First-principles data

Hf₂Ge [#140] | DFT (PBEsol) | resistivity times mean free path, ρλ (along c): 10.27 10⁻¹⁶ Ω m²
Ca2AgIn [P4/mmm] | DFT (PBEsol) | resistivity times mean free path, ρλ (along c): 13.07 10⁻¹⁶ Ω m²
WNbMo3 [R3m] | DFT (r2SCAN) | resistivity times mean free path, ρλ (along c): 7.681 10⁻¹⁶ Ω m²
Hf₂TiN₂ [#166] | DFT (r2SCAN) | resistivity times mean free path, ρλ (along c): 18.56 10⁻¹⁶ Ω m²
SrPtSb [#194] | DFT (PBEsol) | resistivity times mean free path, ρλ (along c): 37.48 10⁻¹⁶ Ω m²
Mg₄ZnAl [#97] | DFT (PBEsol) | resistivity times mean free path, ρλ (along c): 9.965 10⁻¹⁶ Ω m²
InZnGaAl₂ [#107] | DFT (PBEsol) | resistivity times mean free path, ρλ (along c): 13.34 10⁻¹⁶ Ω m²
CaRuSn [#129] | DFT (r2SCAN) | resistivity times mean free path, ρλ (along c): 101.2 10⁻¹⁶ Ω m²
Mg₃Hf₂Ru [#123] | DFT (r2SCAN) | resistivity times mean free path, ρλ (along c): 22.57 10⁻¹⁶ Ω m²
RuNiAgAl₂ [#107], +2.25% (001) biaxial strain, out-of-plane dimension fixed | DFT (PBEsol) | resistivity times mean free path, ρλ (along c): 16.17 10⁻¹⁶ Ω m² | energy relative to the unstrained cell: 15.41 meV/atom | mean in-plane stress, positive in tension: 7.724 GPa
LaRh2Si2N [I4/mmm] | DFT (r2SCAN) | resistivity times mean free path, ρλ (along c): 16.75 10⁻¹⁶ Ω m²
BaAu₃Ge [#107] | DFT (PBEsol) | resistivity times mean free path, ρλ (along c): 20.86 10⁻¹⁶ Ω m²
AgPt [#129], superlattice with 2/2 periodicity | DFT (r2SCAN) | resistivity times mean free path, ρλ (along c): 16.47 10⁻¹⁶ Ω m²
SrCuIn₃ [#107], cell parameters taken from LaCuIn₃ | DFT (PBEsol) | resistivity times mean free path, ρλ (along c): 13.88 10⁻¹⁶ Ω m²
La2Au [P-3m1] | SOGGA | resistivity times mean free path, ρλ (along c): 15.08 10⁻¹⁶ Ω m²
SrCaLa₂Pt [#123] | DFT (r2SCAN) | resistivity times mean free path, ρλ (along c): 24.53 10⁻¹⁶ Ω m²